We ran DFT (PBEsol) on ZrNbSi2 in P21/m, No. 11 and found that its bulk modulus is 173 GPa.